crystal  system  method  remark  result
polar orthorhombic (Pca21) ZrO2 with Ba on 3.12% of the cation sites and compensating vacancies on 1.56% of the O sites  (111) film at -2% biaxial strain, one quasi-random Zr31BaO63 cell  r2SCAN+rVV10  -  Bader charge of Ba (average) 1.52 e; Bader charge of Zr (average) 2.68 e; Bader charge of O (average) -1.34 e
t-Hf0.5Zr0.5O2:Ba (P42/nmc) with 3.12% Ba on the cation sublattice and 1.56% charge-compensating V_O on the O sublattice  -3% biaxial strain relative to the polar phase's (001) plane, lowest-energy orientation for this phase, one Zr16Hf15BaO63 SQS cell  r2SCAN+rVV10  the tetragonal cell is distorted, and is tetragonal only on average  Bader charge of Ba (average) 1.53 e; Bader charge of Hf (average) 2.72 e; Bader charge of Zr (average) 2.69 e; Bader charge of O (average) -1.35 e
Ba-substituted m-phase HfO2 (P21/c) with a Ba cation fraction of 3.12% and a compensating O-vacancy fraction of 1.56%  +1% biaxial strain relative to the polar phase's (111) plane, lowest-energy orientation for this phase, one Hf31BaO63 SQS cell  r2SCAN+rVV10  -  Bader charge of Ba (average) 1.52 e; Bader charge of Hf (average) 2.71 e; Bader charge of O (average) -1.36 e